formula, space group, functional, enthalpy of formation [eV/atom]
Hg₃Zn₂Se₂Te₃, Cm, MACE-MPA-0 (machine-learned potential), -0.33